second transition state in the aqueous cleavage of the Si-O bond of Si(OSi(OH)3)(OH)2-OSi(OH)3 (a cluster model of SiO2) by water, 3 further explicit waters, in pure water, associative path; at this point: H transfer by ωB97M-V/SMD//B3LYP-D4 → Si-O Wiberg bond order (bond to the leaving group) 0.40, intrinsic atomic orbital charge on the central Si 1.88 e, intrinsic atomic orbital charge on the leaving O -0.92 e
second transition state in the aqueous cleavage of the Si-O bond of Si(CH3)(OH)2-OSi(OH)3 (a cluster model of a low-k organosilicate) by HF2⁻, 3 further explicit waters, etchant at 1 mol/L, associative path; at this point: H transfer by ωB97M-V/SMD//B3LYP-D4 → Si-O Wiberg bond order (bond to the leaving group) 0.39, intrinsic atomic orbital charge on the central Si 1.83 e, intrinsic atomic orbital charge on the leaving O -0.93 e
the second intermediate in the aqueous cleavage of the Si-O bond of Si(OSiH3)(OH)2-OSiH3 (a cluster model of SiO2) by water (helped by F⁻), 3 further explicit waters, etchant at 1 mol/L, associative path; at this point: adduct by ωB97M-V/SMD//B3LYP-D4 → Si-O Wiberg bond order (bond to the leaving group) 0.54, intrinsic atomic orbital charge on the central Si 1.86 e, intrinsic atomic orbital charge on the leaving O -1.02 e
intermediate formed during Si–O scission of the SiO2 model cluster Si(OH)2F-OSiH3 by aqueous H3PO4, 3 further explicit waters, etchant at 1 mol/L, associative path; at this point: adduct by ωB97M-V/SMD//B3LYP-D4 → Si-O Wiberg bond order (bond to the leaving group) 0.64, intrinsic atomic orbital charge on the central Si 1.92 e, intrinsic atomic orbital charge on the leaving O -1.00 e